Computed values

InV2O5 (space group Cmcm, no. 63) / hybrid DFT (HSE06) (remark: the magnetic order is undecided) / total magnetic moment per atom: 0.38 μB/atom
Ag2In2Se3S (space group C2), As on Se's site / r2SCAN+rVV10, against HSE06's band edges / ionisation energy of the defect's deepest level with respect to the closer band edge: 0.45 eV / dopant acceptor level above the VBM: 0.72 eV
ThNiAl (space group P-62m), (11-21) surface / DFT (r2SCAN) / E_ads(F) from r2SCAN: -2.457 eV
Ga2Sn2S5 (space group Pna21, no. 33) / DFT (r2SCAN) / E_form: -0.69 eV/atom
InGa5N6 (space group P3m1, no. 156) / DFT (r2SCAN) / shear modulus: 99 GPa / E: 252 GPa
CsSbS2 (space group P21/c, no. 14) / DFT (r2SCAN) / E_form: -0.88 eV/atom
In2S3 (space group I41/amd), Ca on In's site / the study of a defect (r2SCAN, against HSE06's band edges) / defect formation energy at mid-gap under the most favorable growth conditions: 1.09 eV / ΔH_f of the defect at E_F = E_VBM + E_g/2 on its energetically preferred site, in its most favorable growth limit: 1.09 eV
GaNb3O9 (space group Pmc21), start: r²SCAN / GW (G0W0@r2SCAN) / calculated energy gap: 4.33 eV
ErMgAu (11-21) surface (space group P-62m, no. 189) / the study of adsorption in HSE06+D4 (starting from r2SCAN's structures) / H adsorption energy (HSE06+D4): -1.08 eV
Ta3W2Mo4 (space group P-3m1, no. 164) / r2SCAN+rVV10 / compression modulus: 268 GPa
strontium monoaluminate (space group P21/c, no. 14) / an optimally tuned hybrid (PBE-based) / optimally tuned α_SR: 34.8 % / spread of the Wannier function used for tuning: 0.94 Å²
YBi4Te7 (space group P-3m1, no. 164) / r2SCAN+rVV10 / E_form: -0.48 eV/atom